DFT results

r2SCAN+D3(BJ) gives ZrTaS₄ [Cm, #8] a density of 5.311 g cm⁻³, a mean NN distance of 2.484 Å, a lattice parameter a of 12.40 Å, a b-axis lattice constant of 3.417 Å, a c lattice constant of 5.989 Å and a conventional unit cell angle β of 99.44 °.
r2SCAN gives TaSiP [P4/nmm, #129] a density of 8.808 g cm⁻³, a mean NN distance of 2.551 Å, a lattice parameter a of 3.425 Å, a c lattice constant of 7.714 Å and a ⟨d⟩ from the P site to its 9 NNs of 2.759 Å.
PBEsol predicts that Ta10ZrV [C2/m] has a density of 15.38 g cm⁻³, a mean NN distance of 2.814 Å, a lattice parameter a of 9.277 Å, a b-axis lattice constant of 6.547 Å, a c lattice constant of 7.340 Å and a conventional unit cell angle β of 109.0 °.
r2SCAN gives SrLaPd₂As₂ [P-3m1, #164] a density of 7.068 g cm⁻³, a mean NN distance of 2.763 Å, a lattice parameter a of 4.345 Å, a c lattice constant of 8.465 Å and a ⟨d⟩ from the Pd site to its 3 NNs of 2.509 Å.
r2SCAN gives Y₂PdAg [Fm-3m, #225] a density of 7.211 g cm⁻³, a mean NN distance of 3.084 Å, a lattice parameter a of 7.122 Å and a ⟨d⟩ from the Y site to its 8 NNs of 3.084 Å.
r2SCAN predicts that Na₃Pd [I4/mmm, #139] has a density of 3.193 g cm⁻³, a mean NN distance of 3.094 Å, a lattice parameter a of 5.053 Å, a c lattice constant of 7.144 Å and a ⟨d⟩ from the Na site to its 12 NNs of 3.254 Å.
r2SCAN predicts that ordered FrAuSe₀.₇₅S₀.₂₅ [Imm2, #44] has a density of 7.106 g cm⁻³, a mean NN distance of 2.824 Å, a lattice parameter a of 7.360 Å, a b-axis lattice constant of 14.11 Å, a c lattice constant of 8.775 Å and a Se–neighbour distance averaged over the 2 closest atoms of 2.437 Å.
PBEsol gives Hf₂RuNi [P4/mmm, #123] a density of 13.36 g cm⁻³, a mean NN distance of 2.745 Å, a lattice parameter a of 3.172 Å, a c lattice constant of 6.382 Å and a ⟨d⟩ from the Ni site to its 8 NNs of 2.737 Å.
r2SCAN gives Au₃Sn₆BiSb₂ [C2/m, #12] a density of 9.299 g cm⁻³, a mean NN distance of 2.888 Å, a lattice parameter a of 7.362 Å, a b-axis lattice constant of 12.68 Å, a c lattice constant of 7.146 Å and a conventional unit cell angle β of 110.0 °.
r2SCAN predicts that W₂Ru₃Al₃ [P-6m2, #187] has a density of 10.82 g cm⁻³, a mean NN distance of 2.662 Å, a lattice parameter a of 5.601 Å, a c lattice constant of 4.246 Å and a ⟨d⟩ from the Al site to its 12 NNs of 2.738 Å.
r2SCAN predicts that RuAl₃ [P4₂/mnm, #136] has a density of 4.378 g cm⁻³, a mean NN distance of 2.443 Å, a lattice parameter a of 6.493 Å, a c lattice constant of 6.551 Å and an Al–neighbour distance averaged over the 2 closest atoms of 2.479 Å.
r2SCAN gives Hf5Si [R32] a density of 12.39 g cm⁻³, a mean NN distance of 2.942 Å, a lattice parameter a of 5.511 Å, a c lattice constant of 14.06 Å and a first-shell ⟨d⟩ at the Hf site of 3.043 Å.
r2SCAN gives ordered In₀.₅Ga₀.₅Sb₀.₂₅As₀.₇₅ [P4mm, #99] a density of 6.466 g cm⁻³, a mean NN distance of 2.681 Å, a lattice parameter a of 5.553 Å, a c lattice constant of 5.959 Å, a Sb–neighbour distance averaged over the 5 closest atoms of 2.784 Å and an As–neighbour distance averaged over the 5 closest atoms of 2.776 Å.
r2SCAN+D3(BJ) gives ordered BiSeI₀.₅Br₀.₅ [Pm, #6] a density of 6.367 g cm⁻³, a mean NN distance of 2.922 Å, an I–neighbour distance averaged over the 3 closest atoms of 3.255 Å and a Br–neighbour distance averaged over the 3 closest atoms of 3.097 Å.
r2SCAN predicts that BaCu₂AsP [I4mm, #107] has a density of 6.129 g cm⁻³, a mean NN distance of 2.567 Å, a lattice parameter a of 4.065 Å, a c lattice constant of 12.14 Å and a ⟨d⟩ from the Cu site to its 4 NNs of 2.393 Å.
HSE06 gives NaAsTi₂O₆ [C2/m, #12] a density of 3.590 g cm⁻³, a mean NN distance of 1.902 Å, a lattice parameter a of 10.50 Å, a b-axis lattice constant of 5.333 Å, a c lattice constant of 5.236 Å and a conventional unit cell angle β of 114.0 °.